Calculated properties

crystal  system  functional  remark  average DOS within approximately ±0.4 eV of the Fermi level [states/eV per atom]
hexagonal close-packed Al  niobium at a substitutional site, 3.12% Nb  BEEF-vdW  doubtful: the k-mesh, or the interpolation on it, may be too coarse  0.386